Calculated properties

Compound, Case, Functional, Result
monoclinic (P21/c) ZrO2 with Sc on 3.12% of the cation sites and H on 1.56% of the anion sites, "stress-free, one quasi-random Zr31ScO63H cell", r2SCAN+rVV10, average Bader charge per Sc atom 2.11 e; average Bader charge per Zr atom 2.68 e; average Bader charge per O atom -1.34 e; average Bader charge per H atom -0.63 e
"orthorhombic antipolar ZrO2 (space group No. 61, Pbca) containing scandium on 6.25% and vanadium on 6.25% of its cation sites", "relaxed lattice parameters and positions (zero stress), one Zr28Sc2V2O64 SQS, no configurational averaging", r2SCAN+rVV10, average Bader charge per Sc atom 2.13 e; average Bader charge per Zr atom 2.69 e; average Bader charge per V atom 2.35 e; average Bader charge per O atom -1.31 e